compound  system  theory  remark  log10(s_r) at 300 °C, with s_r the reactive sticking coefficient without blocking by the layer
CH3OH* dissociation to CH3O* and H* on the Ru(10-15) surface at a Cp precoverage of 1.8 nm⁻²  1.69 nm² cell  harmonic transition-state theory on RPBE//rev-vdW-DF2  any barrier to entering the layer is left out  -5.7
dissociation of adsorbed CH3CH(CH3)OH into adsorbed CH3C(CH3)OH and H on Mo(110) at an EtCp precoverage of 2.3 nm⁻²  1.75 nm² cell  harmonic transition-state theory on RPBE//rev-vdW-DF2  may be too fast, as any rise to the separated fragments isn't counted  -22.1
the reaction CH3CH2I* → C2H5* + I* on Ir(111) precovered with 4.8 I per nm²  1.03 nm² cell  harmonic transition-state theory on RPBE//rev-vdW-DF2  any barrier to entering the layer is left out; further bonds break past the saddle  -14.2